Simulation summary

crystal & symmetry & case & method & remark & result & observed \\
\hline
GeV2O6 & P42/mnm & - & r²SCAN+U & - & shear modulus G 141 GPa; tensile modulus 358 GPa & - \\
titanium silicide (Ti$_{3}$Si) & Pm$\bar{3}$n, #223 & - & r2SCAN & the magnetic order is undecided & net magnetic moment μ 0.00 μ_B/atom & - \\
rutile NbO$_{2}$ & - & - & PBEsol+DMFT at 600 K, paramagnetic & - & mass enhancement m*/m from DFT+DMFT 1.20; Sommerfeld constant per formula unit calculated within DMFT 4.3 mJ/(mol K²); maximum root-mean-square z component of the instantaneous local moment in DMFT 1.44 μB; maximum single-axis long-lived local moment of the paramagnetic phase from DMFT 0.14 μB; DMFT bandgap E$_{g}$ in the PM phase 0.0 eV & NbO2 (I41/a): band gap 0.88 eV \\
Lu$_{3}$B$_{5}$O$_{12}$ & Pmna, #53 & - & r2SCAN & - & calculated VBM–CBM gap 5.86 eV & - \\
CuFeO2 & I213 & - & r²SCAN+U & - & shear modulus G 14 GPa; tensile modulus 35 GPa & - \\
Bi2CuInO6 & Pbam & - & r²SCAN+rVV10 & - & volumetric mass density 8.36 g/cm3; energy relative to the most stable decomposition products 86 meV per atom; crystal binding energy relative to isolated atoms 4.15 eV per atom; N(E$_{F}$) 0.13 per eV per atom & - \\
praseodymium hydride (PrH$_{3}$) & C2/m, #12 & (82$\bar{1}$) slab & r2SCAN & - & E$_{surf}$ 0.78 J/m2 & - \\
TiNb$_{2}$Fe$_{2}$Ru$_{2}$Ga & P$\bar{4}$m2, #115 & - & PBEsol & the magnetic order is undecided & net magnetic moment μ 0.00 μ_B/atom & - \\
BiNbO4 & Cmc21 & - & r2SCAN & - & high-frequency dielectric constant ε$_{∞}$ (r2SCAN) 5.45 & - \\
magnesium beryllium telluride (MgBeTe$_{2}$) & Pna2$_{1}$, #33 & - & r²SCAN+rVV10 & - & shear modulus G 22 GPa; tensile modulus 58 GPa & - \\
Ta2Bi2O & P1 & - & r²SCAN+rVV10 & the magnetic order is undecided & largest atomic magnetic moment 0.24 μB; magnetic polarization J 0.01 T; magnitude of the spin polarization at the Fermi level 3 % & - \\
MgIr2Zn5 & P4/mmm & - & r2SCAN & - & volumetric mass density 10.98 g/cm3; crystal binding energy relative to isolated atoms 3.21 eV per atom; N(E$_{F}$) 0.323 per eV per atom & - \\